DFT results

1. FeIr4Rh3 in C2/m, (010) surface, 4.0 Å film: DFT (PBEsol) density of states within about 0.2 eV of the Fermi level 1.297 states/eV per atom, spin polarisation near the Fermi level 0.26 %, largest spin moment on one atom 2.822 μB
2. La2CrIr3P4 in P-4m2, #115: mBEEF (remark: not the ground state) density of states within about 0.4 eV of the Fermi level 0.351 states/eV per atom, spin polarisation near the Fermi level 6.64 %, largest spin moment on one atom 3.180 μB
3. RuAl8(100) in I4/mmm, #139, d_slab = 12.6 Å: r2SCAN meta-GGA work function 3.95 eV
4. chalcopyrite ZnSnP2 in I-42d, Nb substituting for Sn, 1 in 8: r2SCAN meta-GGA substitution energy 0.39 eV
5. LaScNi2Sn2(10-10) in P-3m1, #164, d_slab = 11.5 Å: HSE03 density of states within about 0.2 eV of the Fermi level 0.622 states/eV per atom
6. BaPtGe3 in I4mm, #107, substitutional Ga on the Ge site (Ga_{Ge}) (5-fold site), on 1 of 15 sublattice sites: DFT (PBEsol) density of states within about 0.4 eV of the Fermi level 0.336 states/eV per atom
7. MnPt2Sn4 in R-3m, #166, substitutional Au on the Pt site (Au_{Pt}), on 1 of 8 sublattice sites: PBEsol+DMFT largest lasting moment of a d shell in the paramagnet 3.605 μB, largest instantaneous moment of a d shell 3.730 μB
8. V3Mo2Rh in P4/mmm, #123, neutral vanadium monovacancy (v_{V}) (next to 4 Mo, 4 Rh and 6 V), 24-atom simulation cell: HSE06 hybrid DFT density of states within about 0.4 eV of the Fermi level 0.578 states/eV per atom
9. ScAl2N3 in Cm, #8, substitutional Y on the Sc site (Y_{Sc}) (site 2 of 2), on 1 of 6 sublattice sites: DFT-LDA (remark: doubtful: it includes the strain energy of another functional's geometry) substitution energy 1.12 eV
10. Hf6C3O2 in C2/m: DFT (PBEsol) volume 12.9 Å³ per atom
11. AuCu in P-3m1, Co substituting for Cu, 1 in 18: SevenNet-l3i5 (machine-learned potential) substitution energy 0.73 eV
12. Cd2HgZnTe4 in Amm2, #38, substitutional Sb on the Te site (Sb_{Te}) (next to 2 Cd and 2 Hg), on 1 of 16 sublattice sites: HSE06 hybrid DFT calculated widest gap near the Fermi level 0.782 eV, calculated gap between filled and empty levels 0.000 eV
13. Ti4N2PSb in P-6m2, #187, substitutional Se on the P site (Se_{P}), on 1 of 4 sublattice sites: r2SCAN meta-GGA density of states within about 0.4 eV of the Fermi level 0.499 states/eV per atom
14. Ta2Nb2CN in P3m1, (11-20) surface, 4.7 Å film: r2SCAN+rVV10 surface energy 3.39 J/m²
15. RbPdF6, (11-20) film, ≈8-Å-thick layer, indices in the ordered crystal's lattice basis: r2SCAN meta-GGA (remark: doubtful: the average over energy may be far from the value at the Fermi level itself, and can even change the other way) density of states within about 0.2 eV of the Fermi level 1.602 states/eV per atom
16. TiRuO4 in P21/c: r2SCAN meta-GGA volume 10.5 Å³ per atom
17. BaPtGa3 in I4mm, #107: HSE12 density of states within about 0.4 eV of the Fermi level 0.382 states/eV per atom
18. CaY2ZrAs4 in P2/m, Na substituting for Ca, 1 in 4: HSE06 hybrid DFT substitution energy 2.64 eV
19. fergusonite LaNbO4 in C2/c, #15, substitutional Fe on the Nb site (Fe_{Nb}), on 1 of 4 sublattice sites: DFT (PBEsol) (remark: doubtful: the cells may differ in a second way, such as a distortion that only some of them made, so their differences needn't come from the stated change) substitution energy 6.83 eV
20. Zr2Ta3C5 in C2/m, #12: r2SCAN-L density of states within about 0.4 eV of the Fermi level 0.277 states/eV per atom
21. La2AgSi3 in P-6m2, #187: DFT (PBEsol) elastic constant C33 120.2 GPa, elastic constant C44 59.46 GPa, Poisson's ratio (Hill average) 0.302, longitudinal speed of sound in a polycrystal 4.839 km/s, transverse speed of sound in a polycrystal 2.579 km/s, elastic Debye temperature 306.4 K
22. monoclinic CoGeO3, neutral Ge antisite on the Co site (Ge_{Co}) (site 2 of 2), 40-atom simulation cell: r2SCAN meta-GGA net spin moment of the cell 21 μB, largest spin moment on one atom 2.645 μB
23. CdBr2 in P63mc, sheet, 4 layers: DFT-LDA cleavage energy 0.13 J/m²
24. MnPt5 in C2/m, #12: DFT (PBEsol) density of states within about 0.4 eV of the Fermi level 1.068 states/eV per atom, largest spin moment on one atom 3.681 μB
25. Ba3SrO8 in Fmmm, #69: DFT (PBEsol) (remark: doubtful: the cell and its end members may not have kept one structure) energy of mixing from SrO2 and BaO2 in the Immm structure 9.355 meV/atom
26. RhCu in I41/amd, #141: HSE12 calculated band gap 0.00 eV
27. MoIr2Al(110) in P4/mmm, #123, d_slab = 6.0 Å: WC (remark: doubtful: it includes the strain energy of another functional's geometry) surface energy 3.02 J/m²
28. Zr3O2(10-11) in R-3c, #167, d_slab = 9.2 Å: SevenNet-l3i5 (machine-learned potential) surface energy 0.67 J/m²
29. La5CS4 in I4/m, #87: MACE-MPA-0 (machine-learned potential) elastic constant C44 27.34 GPa, Poisson's ratio (Hill average) 0.277, longitudinal speed of sound in a polycrystal 4.740 km/s, transverse speed of sound in a polycrystal 2.632 km/s, elastic Debye temperature 299.8 K
30. CsMnBiCl6(11-20) in P312, #149, d_slab = 10.2 Å: AM05 ionization potential 5.54 eV
31. Na16Ba6N in Im-3m, neutral Ba-on-Na antisite (8-fold site), 46-atom cell, from the pure elements: r2SCAN meta-GGA defect formation energy 0.33 eV
32. Zr3Co2Cu3 in P31m, #157: rev-vdW-DF2 density of states within about 0.4 eV of the Fermi level 0.816 states/eV per atom